When the elementary step CH3C* + * → CH2C* + H* on NiSi2(111) with Si termination is calculated with harmonic transition-state theory on rev-vdW-DF2 (remark: this method missed its lab check on barriers), the log10 of the forward rate constant in s⁻¹ (200 °C) is 4.0, the log10 of the forward rate constant in s⁻¹ (300 °C) is 5.6, the log10 of the forward rate constant in s⁻¹ (400 °C) is 6.7 and the log10 of the backward rate constant in s⁻¹ (300 °C, per site at unit coverages) is 5.0.
We ran harmonic transition-state theory on RPBE//rev-vdW-DF2 on CH3CHCH2(a) → CH3CCH2(a) + H(a) on the Al-terminated (001) face of θ-CuAl2 and found that its log10 of the forward rate constant in s⁻¹ (200 °C) is 0.4, its log10 of the forward rate constant in s⁻¹ (300 °C) is 2.6, its log10 of the forward rate constant in s⁻¹ (400 °C) is 4.2, its log10 of the backward rate constant in s⁻¹ (300 °C, per site at unit coverages) is 3.5 and its log10 of the reaction probability per collision from the gas (300 °C) is -11.3.
When the reaction Rh(acac)(CO)2* + H* → Rh(CO)2* + Hacac* on Al/Rh-terminated RhAl(110) (Hacac: acetylacetone (enol), acac: acetylacetonate) is calculated with harmonic transition-state theory on RPBE//rev-vdW-DF2 (remark: the saddle is only one stage's, and another may be higher; DFT didn't follow the whole path), the log10 of the forward rate constant in s⁻¹ (200 °C, per site at unit coverages) is 10.5, the log10 of the forward rate constant in s⁻¹ (300 °C, per site at unit coverages) is 11.3, the log10 of the forward rate constant in s⁻¹ (400 °C, per site at unit coverages) is 11.8 and the log10 of the backward rate constant in s⁻¹ (300 °C, per site at unit coverages) is 10.9.
When the elementary step *Al(CH3) + *H → *Al + *CH4 on the Al-terminated (110) surface of Al3Ti is calculated with harmonic transition-state theory on r2SCAN+rVV10//rev-vdW-DF2 (remark: the same calculation in rev-vdW-DF2 missed its lab check on barriers; a lower path, on which other bonds change too, may exist), the log10 of the forward rate constant in s⁻¹ (200 °C, per site at unit coverages) is -7.4, the log10 of the forward rate constant in s⁻¹ (300 °C, per site at unit coverages) is -3.9, the log10 of the forward rate constant in s⁻¹ (400 °C, per site at unit coverages) is -1.4 and the log10 of the backward rate constant in s⁻¹ (300 °C, per site at unit coverages) is -3.7.
We ran harmonic transition-state theory on r2SCAN+rVV10//rev-vdW-DF2 on the reaction cyclo[C(CH3)CH2CH2CH2CH2CH]* → cyclo[C(CH3)CH2CH2CH2CHCH]* + H* on Mo(110) (remark: the same calculation in rev-vdW-DF2 missed its lab check on barriers) and found that its log10 of the forward rate constant in s⁻¹ (200 °C) is 12.4, its log10 of the forward rate constant in s⁻¹ (300 °C) is 12.6, its log10 of the forward rate constant in s⁻¹ (400 °C) is 12.7, its log10 of the backward rate constant in s⁻¹ (300 °C, per site at unit coverages) is 6.0 and its log10 of the reaction probability per collision from the gas (300 °C) is 0.0.
When the reaction Ru(Me-amd)* → Ru* + Me-amd* on Ru(0001) (Me-amd: N,N'-dimethylacetamidinate) is calculated with harmonic transition-state theory on rev-vdW-DF2 (remark: this method missed its lab check on barriers), the log10 of the forward rate constant in s⁻¹ (200 °C) is 10.2, the log10 of the forward rate constant in s⁻¹ (300 °C) is 10.6, the log10 of the forward rate constant in s⁻¹ (400 °C) is 11.0 and the log10 of the backward rate constant in s⁻¹ (300 °C, per site at unit coverages) is 7.9.
When RhO(CH2CHCH2)* dissociation to Rh(CH2CHCH2)* + O* at the (211) surface of rhodium is calculated with harmonic transition-state theory on rev-vdW-DF2 (remark: this method missed its lab check on barriers), the log10 of the forward rate constant in s⁻¹ (200 °C) is 8.1, the log10 of the forward rate constant in s⁻¹ (300 °C) is 9.0, the log10 of the forward rate constant in s⁻¹ (400 °C) is 9.7 and the log10 of the backward rate constant in s⁻¹ (300 °C, per site at unit coverages) is 7.4.
We ran harmonic transition-state theory on rev-vdW-DF2 on the reaction Ti(NH3)Br4* → TiBr4* + NH3* on N/Ti-terminated TiN(100) (remark: this method missed its lab check on barriers; only an estimate, as no saddle converged) and found that its log10 of the forward rate constant in s⁻¹ (200 °C) is 6.5, its log10 of the forward rate constant in s⁻¹ (300 °C) is 7.9 and its log10 of the forward rate constant in s⁻¹ (400 °C) is 8.9.
When the splitting of CHNH2* into NH2* and CH* on the TaSi2(10-12) surface with silicon as the outermost layer is calculated with harmonic transition-state theory on RPBE//rev-vdW-DF2 (remark: the surface itself rearranges), the log10 of the forward rate constant in s⁻¹ (200 °C) is 4.4, the log10 of the forward rate constant in s⁻¹ (300 °C) is 5.9 and the log10 of the forward rate constant in s⁻¹ (400 °C) is 7.0.
When the elementary step CH2* → CH* + H* on CH-precovered Ir(111) (7.8 CH/nm²) (supercell area of 1.03 nm²) is calculated with harmonic transition-state theory on r2SCAN+rVV10//rev-vdW-DF2 (remark: the same calculation in rev-vdW-DF2 missed its lab check on clean surfaces' barriers), the log10 of the forward rate constant in s⁻¹ (200 °C) is 12.0, the log10 of the forward rate constant in s⁻¹ (300 °C) is 12.2, the log10 of the forward rate constant in s⁻¹ (400 °C) is 12.3 and the log10 of the backward rate constant in s⁻¹ (300 °C, per site at unit coverages) is 8.4.
We ran harmonic transition-state theory on r2SCAN+rVV10//rev-vdW-DF2 on the surface step CH3C* ⟶ CH3* + C* on the silicon-terminated (112) facet of tetragonal MoSi2 (remark: the same calculation in rev-vdW-DF2 missed its lab check on barriers) and found that its log10 of the forward rate constant in s⁻¹ (200 °C) is -12.9, its log10 of the forward rate constant in s⁻¹ (300 °C) is -8.3 and its log10 of the forward rate constant in s⁻¹ (400 °C) is -5.0.
When the reaction Al(EtCp)I* → AlI* + (EtCp)* on Al/Ni-terminated NiAl(110) is calculated with harmonic transition-state theory on optB88-vdW//rev-vdW-DF2 (remark: the same calculation in rev-vdW-DF2 missed its lab check on barriers), the log10 of the forward rate constant in s⁻¹ (200 °C) is 6.0, the log10 of the forward rate constant in s⁻¹ (300 °C) is 7.1, the log10 of the forward rate constant in s⁻¹ (400 °C) is 7.9 and the log10 of the backward rate constant in s⁻¹ (300 °C, per site at unit coverages) is 11.5.